DFT results

CdHg$_2$Te$_2$S in Cmc2$_1$, orthorhombic by r2SCAN+rVV10 → EFG V$_{zz}$ (Hg) -3.36 ×10²¹ V/m², η of the EFG at Hg 0.92, absolute value of eQV_zz/h at the mercury nucleus 31.5 MHz, maximum mercury nuclear quadrupole resonance (NQR) frequency 17.8 MHz
PtRh$_2$Ta in P4/mmm, tetragonal by r2SCAN meta-GGA → EFG V$_{zz}$ (Pt) -5.19 ×10²¹ V/m², η of the EFG at Pt 0.00
Al$_2$PtAcGe in I4mm, tetragonal by r2SCAN meta-GGA → EFG V$_{zz}$ (Ge) -0.47 ×10²¹ V/m², absolute value of eQV_zz/h at the germanium nucleus 2.22 MHz, maximum germanium nuclear quadrupole resonance (NQR) frequency 0.370 MHz
IrNa$_4$SbO$_6$ in C2, monoclinic by r2SCAN meta-GGA → EFG V$_{zz}$ (Ir) 0.74 ×10²¹ V/m², η of the EFG at Ir 0.03, absolute value of eQV_zz/h at the iridium nucleus 14.5 MHz, maximum iridium nuclear quadrupole resonance (NQR) frequency 7.26 MHz
AlLa$_2$Si in P2$_1$/m, monoclinic by r2SCAN meta-GGA → EFG V$_{zz}$ (Al) 1.58 ×10²¹ V/m², η of the EFG at Al 0.81, absolute value of eQV_zz/h at the aluminum nucleus 5.58 MHz, maximum aluminum nuclear quadrupole resonance (NQR) frequency 1.52 MHz, EFG V$_{zz}$ (Si) -0.97 ×10²¹ V/m², η of the EFG at Si 0.62
GaIr$_2$Sc$_3$ in P4/mmm, tetragonal by r2SCAN meta-GGA → EFG V$_{zz}$ (Ir) -3.59 ×10²¹ V/m², η of the EFG at Ir 0.00, absolute value of eQV_zz/h at the iridium nucleus 70.7 MHz, maximum iridium nuclear quadrupole resonance (NQR) frequency 35.4 MHz
OsK$_2$O$_2$Br$_4$ in I4/mmm, tetragonal by r2SCAN+rVV10 → EFG V$_{zz}$ (Os) -76.3 ×10²¹ V/m², η of the EFG at Os 0.00
In$_3$IrSr in Pnma, orthorhombic by r2SCAN meta-GGA → EFG V$_{zz}$ (Ir) -3.50 ×10²¹ V/m², η of the EFG at Ir 0.98